magnesium vanadium oxide (Mg2V2O7) [C2/m] by DFT (PBEsol) -> mh* (harmonic average over directions) 2.033 m_0, GH 43.31 GPa, E_VRH 115.0 GPa, isotropic Poisson ratio (VRH) 0.327, polycrystalline P-wave velocity 7.162 km/s
BaAlGaSiSe6 [P1] by r2SCAN meta-GGA (remark: doubtful) -> mh* (harmonic average over directions) 1.028 m_0
magnesium molybdenum oxide (Mg2MoO5) [Cmcm] by rMS-RPBEl -> mh* (harmonic average over directions) 1.885 m_0
lithium cadmium tin telluride (Li2CdSnTe4) [I-42m] by r2SCAN meta-GGA -> mh* (harmonic average over directions) 0.368 m_0
B5P2AsSb2 [C2] by DFT (PBEsol) -> mh* (harmonic average over directions) 0.275 m_0, GH 120.0 GPa, E_VRH 277.6 GPa, isotropic Poisson ratio (VRH) 0.157, Vickers hardness HV from an empirical formula 18.11 GPa, polycrystalline P-wave velocity 7.611 km/s
Hf2SiGeO8 [C222] by r2SCAN meta-GGA (remark: doubtful) -> mh* (harmonic average over directions) 4.916 m_0
Ca2SeH2 [P-3m1] by optB88-vdW -> mh* (harmonic average over directions) 0.484 m_0
ZrGeO4 [Cmmm] by r2SCAN meta-GGA -> mh* (harmonic average over directions) 1.716 m_0
magnesium cadmium oxide (Mg3CdO4) [Cmmm] by WC (remark: doubtful) -> mh* (harmonic average over directions) 1.358 m_0
magnesium mercury zinc telluride (MgHgZnTe3) [Cm] by r2SCAN meta-GGA -> mh* (harmonic average over directions) 0.249 m_0
CuAgN2C2O2 [C2/m] by r2SCAN+D3(BJ) -> mh* (harmonic average over directions) 1.038 m_0, maximum zone-centre vibrational frequency of the computational cell 2188 cm^-1
Ag2HgSiTe2Se2 [Pc] by TASK -> mh* (harmonic average over directions) 0.374 m_0
strontium gallium sulfide (SrGa4S7) [C2/c] by vdW-DF2 (remark: doubtful) -> mh* (harmonic average over directions) 1.592 m_0
InAl4AsPSb3 [Cm] by r2SCAN-L (remark: doubtful) -> mh* (harmonic average over directions) 0.229 m_0
cesium rubidium gold antimonide (CsRb2Au3Sb2) [R-3m] by PBEsol+D3 -> mh* (harmonic average over directions) 0.438 m_0
CaMg2CdO4 [Cmmm] by SG4 (remark: doubtful) -> mh* (harmonic average over directions) 0.890 m_0